1. Al1 Ga1 O3 [R-3], Si atom occupying a Ga lattice site (Si_Ga), 1 in every 8 substituted: AM05 (remark: doubtful: it includes the strain energy of another functional's geometry) substitution energy 0.92 eV
2. orthorhombic PdSi, Au atom occupying a Pd lattice site (Au_Pd), 1 in every 16 substituted: rev-vdW-DF2 (remark: doubtful: it includes the strain energy of another functional's geometry) substitution energy 1.30 eV